Computed values

When NEt3 adsorbed on bare W(110) (coverage 0.88 per nm², intact) is calculated with r2SCAN+rVV10, the minimum N-W distance between adsorbate N and surface W is 2.49 angstrom, the maximum adsorption-induced C–N bond length change is 0.037 angstrom and the maximum adsorption-induced C–H bond length change is 0.018 angstrom.
When NH$_3$ adsorbed on bare W-terminated WC(0001) (coverage 1.14 × 10¹⁴ cm⁻², molecular state) is calculated with vdW-DF2, the minimum N-W distance between adsorbate N and surface W is 2.37 angstrom.